First-principles data

We ran GGA-PBEsol on neutral Va_Bi in trigonal PdSn6Bi2 (P31m) (27-atom supercell) and found that its density of states within about 0.4 eV of the Fermi level is 0.467 states/eV per atom.
We ran rVV10 on a neutral Sn vacancy in U2Ir2Sn (P4/mbm) (30-atom cell, from the pure elements) (remark: doubtful: it includes the strain energy of another functional's geometry) and found that its defect formation energy is 2.51 eV.
When Re substituting for Cd in Cu2CdGeTe4 (I-42m) (1 in 4) is calculated with GGA-PBEsol, the substitution energy is 3.27 eV.
We ran r²SCAN on tetragonal Mo4BSi (P4/mcc) and found that its volume is 13.3 Å³/atom.
We ran PBEsol+D3(BJ) on a neutral Ga-on-Si antisite (site 2 of 2) in CuGaSi2O6 (R3) (40-atom cell, from the pure elements) (remark: doubtful: it includes the strain energy of another functional's geometry) and found that its defect formation energy is 2.27 eV.
We ran vdW-DF-C09 on Fe2Co2PtNi3 (Pmm2) and found that its density of states within about 0.4 eV of the Fermi level is 0.891 states/eV per atom, its spin polarisation near the Fermi level is -47.50 % and its largest spin moment on one atom is 2.852 μB.
When neutral Co_Pt in orthorhombic Fe2CoPtB2 (Fmm2) (36-atom supercell) is calculated with HSEsol, the density of states within about 0.4 eV of the Fermi level is 0.304 states/eV per atom, the spin polarisation near the Fermi level is -34.24 %, the net spin moment of the cell is 42.77 μB and the largest spin moment on one atom is 2.922 μB.
We ran HSE on neutral Va_Ba in orthorhombic BaPtZn4 (Pmma) (24-atom supercell) and found that its density of states within about 0.4 eV of the Fermi level is 0.404 states/eV per atom.